Computed values

| Crystal | Symmetry | System | Theory | Remark | Result |
|---|---|---|---|---|---|
| anatase TiO2 | I41/amd | vanadium (V, which isn't a vacancy) on Ti's site, net spin 1 μB at charge 0 and 2 μB at charge -1 | r2SCAN + one-dimensional multiphonon theory with HSE06 coupling | from an extrapolated curve; such values missed their lab check badly, and real capture can be far faster | direct multiphonon capture cross-section at 300 K (electron capture at charge 0) 8.5e-16 cm² |
| 4H-SiC | - | As–vacancy complex (AsSi–VSi), Si h site and Si k site, spin polarization 2 μB at q=+1, 3 μB at q=0, metastable atomic arrangement at q=+1 | HISS + one-dimensional multiphonon theory with HSE06 coupling | the same atoms are lower as another defect; may be a broken-symmetry spin state; the spin is unsure; such values missed their lab check badly, and real capture can be far faster | direct multiphonon capture cross-section at 300 K (hole capture at charge 0) 2.4e-18 cm² |